Simulation summary

At the r²SCAN and r²SCAN+rVV10 level, Cd3SeS2 (Fdd2) shows a frequency of the highest polar LO mode of 297 cm^-1.
According to r²SCAN+rVV10, rhombohedral CdInAsS (R3m) (temperature: 300 K) has a wavenumber below which vibrational modes carry 50% of the heat current of 35 cm^-1 and a wavenumber below which vibrational modes carry 90% of the heat current of 71 cm^-1.